crystal  symmetry  system  lab value  theory  remark  result
interstitial Y in a-SiCN:H with 39 at.% H  -  mean over cells' lowest sites  -  DFT-r2SCAN  not checked against measurements; the glass is a bond-switching model  (3+/1+) thermodynamic transition level above the valence band edge 0.18 eV; (1+/0) thermodynamic transition level above the valence band edge 2.85 eV
S-substitutional Te in freestanding ML 1T-HfS2  -  -  -  r2SCAN+rVV10 + spin-orbit coupling  depends on the cell's size; one charge is never the lowest in HSE06 (negative U); such values missed their lab check  (1+/0) thermodynamic transition level above the valence band edge -0.04 eV; donor ionization energy (1+/0) 1.60 eV; (+1/0) charge transition level relative to the vacuum level -6.68 eV
baddeleyite-type HfO2  -  Sn_Hf–V_O pair, on the O site with 3 Hf neighbours at a mean 2.08 Å, net spin 0 μB at charge 0 and 1 μB at charge -1  -  DFT-HSE06  -  acceptor ionization energy (0/1-) 4.69 eV; (0/1-) thermodynamic transition level below the conduction band edge 1.03 eV
alpha-quartz SiO2  P3221  interstitial F next to interstitial H, net spin 1 μB at charge -1 and 0 μB at charge -2  -  DD-r2SCAN  one charge is never the lowest (negative U); the pair isn't bound at some charges  (1-/2-) thermodynamic transition level above the valence band edge 7.20 eV; (1-/2-) thermodynamic transition level below the conduction band edge 3.38 eV
bixbyite In2O3  -  F_O–N_O pair, in its lowest form at each charge  -  DFT-r2SCAN  its two charges lie on unlike sites or axes; not checked against measurements  (1+/0) thermodynamic transition level above the valence band edge 0.71 eV; linear pressure coefficient of ε(+1/0) − E_VBM -4 meV/GPa; linear pressure coefficient of E_CBM − ε(+1/0) 37 meV/GPa
ZnTe  F-43m  Re on Zn's site  -  r2SCAN+rVV10 with HSE06 band edges  spin-orbit coupling matters here, and is left out; less sure for a partly filled d or f shell  (1+/0) thermodynamic transition level above the valence band edge 1.16 eV; donor ionization energy (1+/0) 1.16 eV
ZnInGaO4  R3m  Hf_In  -  HSE06 + a hydrogenic model with r2SCAN's band mass  spin-orbit coupling matters here, and is left out; less sure for a partly filled d or f shell; the host's gap may be too narrow; this method missed its lab check  (1+/0) thermodynamic transition level above the valence band edge 3.01 eV; donor ionization energy (1+/0) 0.03 eV
ordered Hf0.5Zr0.5O2  Cmmm  Ti_Zr  -  G0W0@r2SCAN + r2SCAN relaxation energies  less sure for a partly filled d or f shell; the host's gap may be too narrow; not converged with the cell's size; not checked against measurements  acceptor ionization energy (0/1-) 3.92 eV
Si  -  Fe_i, net spin 3 μB at charge +1 and 2 μB at charge 0  Si (Fd-3m): defect level above the valence band 0.38 eV (for Fe, donor, interstitial), defect level below the conduction band 0.8 eV (for Fe, donor (+/0), interstitial)  DFT-HSE06  this level is far from its measurements  (1+/0) thermodynamic transition level above the valence band edge 0.75 eV; donor ionization energy (1+/0) 0.40 eV
3C-SiC  F-43m  interstitial Au  -  HSE06 + a hydrogenic model with r2SCAN's band mass  a lower state may be missing; spin-orbit coupling matters here, and is left out; less sure for a partly filled d or f shell; this method missed its lab check  (1+/0) thermodynamic transition level above the valence band edge 2.19 eV; donor ionization energy (1+/0) 0.04 eV
t-ZrO2  -  Mn_i  -  DFT-HSE06  a lower state may be missing; less sure for a partly filled d or f shell; a charge may not be stable; the host's gap may be too narrow; this method missed its lab check  acceptor ionization energy (0/1-) 5.68 eV; (0/1-) thermodynamic transition level below the conduction band edge 0.06 eV
Ga_Ge in free-standing puckered monolayer GeS  -  -  -  DFT-HSE06  such values missed their lab check  (1+/0) thermodynamic transition level above the valence band edge 0.80 eV; donor ionization energy (1+/0) 1.66 eV; (+1/0) charge transition level relative to the vacuum level -4.79 eV; acceptor ionization energy (0/1-) 1.43 eV; (0/1-) thermodynamic transition level below the conduction band edge 1.02 eV; (0/-1) charge transition level relative to the vacuum level -4.16 eV
Ge  -  Re_Ge  -  r2SCAN with HSE06 band edges + a hydrogenic model with r2SCAN's band mass  an unsure finite-size correction; spin-orbit coupling matters here, and is left out; less sure for a partly filled d or f shell; this method missed its lab check  acceptor ionization energy (0/1-) 0.01 eV; (0/1-) thermodynamic transition level below the conduction band edge 0.75 eV
2H-WSe2  -  Cr_i  -  DD-RSH-CAM  a lower state may be missing; a less sure level; less sure for a partly filled d or f shell; a charge may not be stable; this method missed its lab check  (2+/1+) thermodynamic transition level above the valence band edge 0.25 eV; (2+/1+) thermodynamic transition level below the conduction band edge 1.26 eV
zircon-type HfSiO4  -  V_O, net spin 0 μB at charge +2 and 1 μB at charge +1  -  HISS  one charge is never the lowest (negative U); this method missed its lab check  (2+/1+) thermodynamic transition level above the valence band edge 4.34 eV; (2+/1+) thermodynamic transition level below the conduction band edge 3.87 eV
zinc-blende AlP  -  Zr_Al  -  DFT-HSE06  less sure for a partly filled d or f shell; this method missed its lab check  (1+/0) thermodynamic transition level above the valence band edge 1.83 eV; donor ionization energy (1+/0) 0.45 eV
zinc-blende GaAs  F-43m  P on Ga's site  -  DFT-HSE06  spin-orbit coupling matters here, and is left out  (2+/1+) thermodynamic transition level above the valence band edge 0.66 eV; (2+/1+) thermodynamic transition level below the conduction band edge 0.69 eV; (1+/0) thermodynamic transition level above the valence band edge 0.97 eV; donor ionization energy (1+/0) 0.39 eV
ZnO  -  Li_Zn, in its lowest form at each charge  ZnO (P63mc): defect level above the valence band 0.65 eV (for Li, acceptor, -/0, Li on Zn site, uncertainty 0.10 eV, photoluminescence thermal quenching)  DD-r2SCAN  not checked against measurements  acceptor ionization energy (0/1-) 0.47 eV; linear pressure coefficient of ε(0/-1) − E_VBM 2 meV/GPa; linear pressure coefficient of E_CBM − ε(0/-1) 14 meV/GPa
zinc-blende CdS  -  Er_Cd  -  r2SCAN with HSE06 band edges + a hydrogenic model with r2SCAN's band mass  this method missed its lab check; 4f levels left out  (1+/0) thermodynamic transition level above the valence band edge 2.08 eV; donor ionization energy (1+/0) 0.03 eV
InSb  -  Cl_i  -  DD-RSH-CAM + a hydrogenic model with r2SCAN's band mass  an unsure finite-size correction; a lower state may be missing; spin-orbit coupling matters here, and is left out; this method missed its lab check  (1+/0) thermodynamic transition level above the valence band edge 0.44 eV; donor ionization energy (1+/0) 0.00 eV
monoclinic Ga2O3  -  V_O–H_i pair, on the O site with 3 Ga neighbours at a mean 1.91 Å, net spin 0 μB at charge +3 and 1 μB at charge +2, in a metastable form at charge +3  -  DD-r2SCAN  it has rearranged away from the named sites; one charge is never the lowest (negative U); the pair isn't bound at some charges  (3+/2+) thermodynamic transition level above the valence band edge 2.98 eV; (3+/2+) thermodynamic transition level below the conduction band edge 2.56 eV
sinoite (Si2ON2)  -  Pt_i  -  G0W0@r2SCAN + r2SCAN relaxation energies  a lower state may be missing; spin-orbit coupling matters here, and is left out; less sure for a partly filled d or f shell; an unsure finite-size correction; the host's gap may be too narrow; not converged with the cell's size; not checked against measurements  (2+/1+) thermodynamic transition level above the valence band edge 1.75 eV
alpha-Al2O3  R-3c  Be_Al, in its lowest form at each charge  -  DFT-HSE06  not checked against measurements  acceptor ionization energy (0/1-) 1.18 eV; linear pressure coefficient of ε(0/-1) − E_VBM -4 meV/GPa; linear pressure coefficient of E_CBM − ε(0/-1) 56 meV/GPa
α-SnO  P4/nmm  interstitial Ru  -  DFT-HSE06  an unsure finite-size correction; a lower state may be missing; less sure for a partly filled d or f shell; a charge may not be stable; this method missed its lab check  (2+/1+) thermodynamic transition level above the valence band edge 0.16 eV; (2+/1+) thermodynamic transition level below the conduction band edge 0.19 eV; (1+/0) thermodynamic transition level above the valence band edge 0.30 eV; donor ionization energy (1+/0) 0.04 eV
an adatom of Au on free-standing monolayer GaTe  -  -  -  DFT-HSE06  the same atoms are lower as another defect; such values missed their lab check  (1+/0) thermodynamic transition level above the valence band edge 0.85 eV; donor ionization energy (1+/0) 1.33 eV; (+1/0) charge transition level relative to the vacuum level -4.88 eV; acceptor ionization energy (0/1-) 1.92 eV; (0/1-) thermodynamic transition level below the conduction band edge 0.25 eV; (0/-1) charge transition level relative to the vacuum level -3.81 eV
Se_Mo in free-standing monolayer Janus 2H-MoSSe  -  -  -  r2SCAN+rVV10  such values missed their lab check  (1-/2-) thermodynamic transition level above the valence band edge 2.28 eV; (1-/2-) thermodynamic transition level below the conduction band edge -0.61 eV; (-1/-2) charge transition level relative to the vacuum level -3.60 eV
A-La2O3  -  N_O, in its lowest form at each charge  -  DD-r2SCAN  its two charges lie on unlike sites or axes; not checked against measurements  acceptor ionization energy (0/1-) 2.90 eV; linear pressure coefficient of ε(0/-1) − E_VBM -4 meV/GPa; linear pressure coefficient of E_CBM − ε(0/-1) 7 meV/GPa
beta-Si3N4  P6_3/m  H_i, net spin 0 μB at charge +1 and 1 μB at charge 0, in a metastable form at charge 0  -  DFT-HSE06  one charge is never the lowest (negative U)  (1+/0) thermodynamic transition level above the valence band edge 5.27 eV; donor ionization energy (1+/0) 0.50 eV
free-standing GaSe monolayer with Cd at the Ga site  -  -  -  DFT-HSE06  such values missed their lab check  (1+/0) thermodynamic transition level above the valence band edge 0.47 eV; donor ionization energy (1+/0) 2.37 eV; (+1/0) charge transition level relative to the vacuum level -5.84 eV; acceptor ionization energy (0/1-) 1.03 eV; (0/1-) thermodynamic transition level below the conduction band edge 1.82 eV; (0/-1) charge transition level relative to the vacuum level -5.28 eV
Sb adatom on a freestanding InSe monolayer  -  -  -  r2SCAN+rVV10  the same atoms are lower as another defect; such values missed their lab check  acceptor ionization energy (0/1-) 1.34 eV; (0/1-) thermodynamic transition level below the conduction band edge 0.74 eV; (0/-1) charge transition level relative to the vacuum level -4.93 eV
Al7BN8  Cm  In_Al, an ordered alloy, on the 4b site with 4 N neighbours at a mean 1.90 Å  -  DD-RSH-CAM  a charge may not be stable; the carriers may be the host's own  acceptor ionization energy (0/1-) 5.26 eV; (0/1-) thermodynamic transition level below the conduction band edge 0.65 eV; (1-/2-) thermodynamic transition level above the valence band edge 5.36 eV; (1-/2-) thermodynamic transition level below the conduction band edge 0.55 eV
Mo on W's site beside a vacancy of S in free-standing monolayer 2H-WS2  -  -  -  r2SCAN+rVV10  such values missed their lab check  acceptor ionization energy (0/1-) 1.63 eV; (0/1-) thermodynamic transition level below the conduction band edge 0.34 eV; (0/-1) charge transition level relative to the vacuum level -4.32 eV